First-principles data

Q: What does MACE-MPA-0 (machine-learned potential) give for Sn substituting for Ge (4-fold site) in La2Au4GaGe3 (space group C222) (1 in 9)?
A: The substitution energy E_sub is 0.01 eV.

Q: What does AM05 give for a rhenium dopant on a silicon site in iron disilicide (space group P4/mmm) (1 out of 16) (remark: doubtful: it includes the strain energy of another functional's geometry)?
A: The substitution energy E_sub is 2.15 eV.

Q: What does PBEsol give for a bromine dopant on a chlorine site in Cs2CdSnCl6 (space group Fm-3m) (1 out of 18)?
A: The substitution energy E_sub is 0.29 eV.

Task: estimate the OFR2 result for Au substituting for Pt in Y4PtIn3 (space group P4/mmm) (1 in 4) (remark: doubtful: it includes the strain energy of another functional's geometry).
Answer: substitution energy E_sub 0.62 eV

Task: estimate the PBEsol result for a selenium dopant on a chlorine site in Ba2AuO2Cl (space group R-3m) (1 out of 7).
Answer: substitution energy E_sub 2.76 eV

Q: What does vdW-DF-cx give for a platinum dopant on a zirconium site (4-fold site) in Zr3GeO8 (space group I-42m) (1 out of 12) (remark: doubtful: it includes the strain energy of another functional's geometry)?
A: The substitution energy E_sub is 10.56 eV.

Task: estimate the PBEsol result for Cd substituting for In in Hf3Fe2In3 (space group P31m) (1 in 9).
Answer: substitution energy E_sub 0.35 eV

Q: What does HSE06 give for Si substituting for Ga in Nb2GaC MAX phase (space group P63/mmc) (1 in 8)?
A: The substitution energy E_sub is 0.12 eV.

Q: What does PET-OMat-S (machine-learned potential) give for a palladium dopant on a nickel site (next to 4 Cu and 8 Ni) in Ni3Cu (space group C2/m) (1 out of 27)?
A: The substitution energy E_sub is 0.08 eV.

Task: estimate the HSE06 result for a fluorine dopant on an oxygen site (next to 2 Cd, 2 Mg and 2 Zn) in MgCdZn2O4 (space group Cmmm) (1 out of 16) (remark: doubtful: it includes the strain energy of another functional's geometry).
Answer: substitution energy E_sub 0.18 eV

Task: estimate the PBEsol result for a beryllium dopant on an iron site in full-Heusler FeCo2Ga (1 out of 8).
Answer: substitution energy E_sub 0.01 eV

Q: What does MACE-MPA-0 (machine-learned potential) give for an indium dopant on a calcium site in calcium scandium oxide (space group Cmcm) (1 out of 6)?
A: The substitution energy E_sub is 4.32 eV.

Q: What does HSE06 give for an arsenic dopant on a selenium site in Nb3WSeTe7 (space group Cm) (1 out of 4) (remark: doubtful: it includes the strain energy of another functional's geometry)?
A: The substitution energy E_sub is 0.96 eV.

Task: estimate the HSE06 result for an iodine dopant on a selenium site (site 3 of 3) in La6GeSe5 (space group C2/m) (1 out of 15).
Answer: substitution energy E_sub 2.09 eV

Task: estimate the PET-OMAD-S (machine-learned potential) result for Li substituting for Mg in MgPt5As (space group P4/mmm) (1 in 4).
Answer: substitution energy E_sub 1.01 eV

Task: estimate the r²SCAN+rVV10 result for Sb substituting for S (next to 2 Pb and 4 Sn) in SnPbS2 (space group Pmmm) (1 in 12) (remark: doubtful: it includes the strain energy of another functional's geometry).
Answer: substitution energy E_sub 1.71 eV

Q: What does r2SCAN give for a copper dopant on a cobalt site in L12-ordered CoPt3 (1 out of 8)?
A: The substitution energy E_sub is 0.17 eV.

Q: What does HSE06 give for a zirconium dopant on a niobium site in Li3LaNb4O12 (space group Im-3) (1 out of 8)?
A: The substitution energy E_sub is -2.49 eV.

Q: What does rev-vdW-DF2 give for a scandium dopant on a platinum site in orthorhombic platinum monosilicide (space group Pnma) (1 out of 16) (remark: doubtful: it includes the strain energy of another functional's geometry)?
A: The substitution energy E_sub is 0.39 eV.

Q: What does PET-MAD-S 1.6 (machine-learned potential) give for a tin dopant on an arsenic site in Cu3AsS4 (space group I-42m) (1 out of 4)?
A: The substitution energy E_sub is -1.15 eV.

Q: What does r²SCAN+SOC give for Si substituting for V in A15 V3Ge (space group Pm-3n) (1 in 24)?
A: The substitution energy E_sub is 0.07 eV.

Task: estimate the PBEsol result for a sodium dopant on a calcium site (site 2 of 3) in ordered Sr0.5Ca2.5Mg2 (space group P4/mmm) (1 out of 20).
Answer: substitution energy E_sub 0.42 eV

Task: estimate the r²SCAN+SOC result for a germanium dopant on a gallium site in La2Ag3GaAl4 (space group P-4m2) (1 out of 4) (remark: doubtful: it includes the strain energy of another functional's geometry).
Answer: substitution energy E_sub 0.07 eV

Task: estimate the HSE06 result for an indium dopant on a thallium site in Li2AgTlCl6 (space group R3) (1 out of 4).
Answer: substitution energy E_sub -1.98 eV

Task: estimate the PBEsol result for a selenium dopant on a sulfur site in RbTlS (space group P3m1) (1 out of 9).
Answer: substitution energy E_sub -0.01 eV

Task: estimate the r²SCAN+D3(BJ)-ATM result for an indium dopant on a silicon site in akimotoite (magnesium metasilicate) (1 out of 8).
Answer: substitution energy E_sub 6.93 eV

Task: estimate the LDA result for a zinc dopant on a copper site in KCuH2 (space group I-42d) (1 out of 8) (remark: doubtful).
Answer: substitution energy E_sub 1.56 eV

Task: estimate the r2SCAN result for a cadmium dopant on a nickel site in V3Ni (space group Pm-3n) (1 out of 8).
Answer: substitution energy E_sub 2.28 eV

Task: estimate the LDA result for a calcium dopant on a zinc site in zinc aluminate spinel (space group Fd-3m) (1 out of 8) (remark: doubtful: it includes the strain energy of another functional's geometry).
Answer: substitution energy E_sub -1.98 eV

Task: estimate the MACE-MPA-0+D3(BJ) (machine-learned potential) result for a selenium dopant on a phosphorus site in As5P (space group Aem2) (1 out of 6).
Answer: substitution energy E_sub -0.13 eV

Task: estimate the PET-OMat-S (machine-learned potential) result for an iron dopant on a platinum site (site 2 of 2) in SnPt4S10 (space group P-1) (1 out of 8) (remark: doubtful: it includes the strain energy of another functional's geometry).
Answer: substitution energy E_sub 0.46 eV

Task: estimate the HSE06 result for a strontium dopant on a potassium site (9-fold site) in KInBr3 (space group P-3) (1 out of 8).
Answer: substitution energy E_sub -0.68 eV